According to r²SCAN+rVV10//rev-vdW-DF2, the elementary step AlH(CH3)2* → Al(CH3)2* + H* on Al3Sc(111) (Al/Sc termination, N(CH3)2 precoverage 4.3 nm⁻²) (1.16 nm² cell) (remark: the same calculation in rev-vdW-DF2 missed its lab check on clean surfaces' barriers) has an Ea from the adsorbed reactant of 0.13 eV and a reverse activation barrier from the separately adsorbed products of 0.40 eV.